First-principles data

1. ZrSnO4 (P2/c): HSE06 hybrid DFT computed minimum direct energy gap 5.45 eV, computed band gap including spin-orbit coupling 5.29 eV
2. MgB12 (Fm-3m), (110) surface: r2SCAN+rVV10 (remark: perhaps lowered by a distortion) E_surf 3.2 J m⁻²
3. monoclinic Gd2Mo3O12, (010) surface, atoms: as cut, against: GaAs: r2SCAN meta-GGA semilocal ionisation potential IP = E_vac − EV 7.78 eV, electron affinity χ from a semilocal functional 4.15 eV, conduction band offset relative to GaAs (semilocal DFT) 0.01 eV, hole barrier height Φh from GaAs (semilocal DFT) 2.66 eV, limiting barrier height for carriers from GaAs without a hybrid functional 0.01 eV
4. orthorhombic ZnGeN2 (Pna2_1), (100) surface: the study of adsorption in HSE06+D4 (starting from r2SCAN's structures) energy change on oxygen adsorption using the HSE06 hybrid functional with Grimme's D4 dispersion 2.19 eV, energy change on sulfur adsorption using the HSE06 hybrid functional with Grimme's D4 dispersion -0.41 eV, E_ads(O) − E_ads(S) (HSE06+D4) 2.597 eV
5. FeVTe2 (P-3m1): r2SCAN meta-GGA magnetization M 0.0 Bohr magnetons per atom
6. InTa7O19 (P-6c2): r2SCAN meta-GGA bulk modulus K 206 GPa
7. ScIn3O6 (Ia-3), (111) surface: r2SCAN meta-GGA E_surf 1.0 J m⁻²
8. Na2CdSnS4 (I-4), V_{S}^0 defect, sulfur chemical potential at its upper limit: HSE06 hybrid DFT formation enthalpy 2.0 eV
9. MgOsO4 (P2_1/c): r2SCAN meta-GGA magnetization M 0.0 Bohr magnetons per atom
10. Fe2GeO5 (P-1): HSE06 hybrid DFT magnetization M 0.0 Bohr magnetons per atom
11. Li4BaMg2 (Cmmm): r2SCAN+rVV10 density ρ 1.77 g/cm^3, decomposition energy ΔEd (compound minus competing phases) 75 meV atom⁻¹, cohesive energy per atom 1.73 eV per atom, electronic DOS g(EF) 0.69 per eV per atom
12. BaPt2SnBi (P2_1/m): r2SCAN meta-GGA magnetization M 0.0 Bohr magnetons per atom
13. AgCuIn2S4 (I-4): DD-r2SCANH with spin-orbit coupling computed band gap Eg 1.3 eV
14. Li3CaMnN3 (R-3): r2SCAN meta-GGA G 71 GPa, Young's modulus (Y) 171 GPa
15. Ag2Se (Pnma): HSE06 hybrid DFT magnetization M 0.0 Bohr magnetons per atom
16. Zr3WN6 (Cmc2_1): G0W0 from r2SCAN (with r2SCAN's spin-orbit coupling added) computed lowest direct G₀W₀ quasiparticle gap including SOC 2.84 eV, computed difference between the direct and fundamental band gaps (G0W0+SOC) 0.31 eV